First-principles data

trigonal NbZrS3Te (P3m1, No. 156) by BLYP+SOC → computed band gap 0.0 eV
cubic ScAu4Sn (F-43m, No. 216) by r2SCAN+SOC → density of states within about 0.4 eV of the Fermi level 0.532 states/eV per atom
MgBi2O6 (P42/mnm), +1% biaxial strain in the (001) plane by PBEsol (remark: without LO-TO splitting) → highest zone-center phonon frequency 630 cm-1
KCO2H (Cmcm) by HSE06 → computed band gap 6.0 eV
monoclinic Sr2AlGa3S4Se4 (Pm, No. 6) by r2SCAN → formation energy -1.4 eV/atom
tetragonal InGa2P2As (I-4m2, No. 119), at 0.5 GPa by GFN1-xTB (tight binding) (remark: without LO-TO splitting) → highest zone-center phonon frequency 341 cm-1
Mg2Zn2S3Te (Amm2), -2.4% uniaxial strain along [010] by r2SCAN → energy relative to the unstrained cell 3.019 meV/atom, uniaxial stress, positive in tension -1.742 GPa
monoclinic Mg2Zn3Se3TeS (Cm, No. 8) by r2SCAN → static dielectric constant 9
cubic MnPd2In (Fm-3m, No. 225), +0.75% biaxial strain in the (001) plane by HSE06 (remark: without LO-TO splitting) → highest zone-center phonon frequency 183 cm-1
tetragonal MgTiGa2 (P4/mmm, No. 123) by PBEsol → density of states within about 0.2 eV of the Fermi level 0.371 states/eV per atom, mean Fermi velocity 5.314 10⁵ m/s, shear modulus (Hill average) 66.56 GPa, Young's modulus (Hill average) 161.2 GPa, elastic constant C11 174.7 GPa, elastic constant C12 36.37 GPa
orthorhombic TaW2MoSi8 (Cmmm, No. 65) by r2SCAN → formation energy -0.4 eV/atom
monoclinic Ca4O4BrCl3 (Cm, No. 8) by rVV10 (remark: doubtful) → mean electron effective mass 1.33 m_e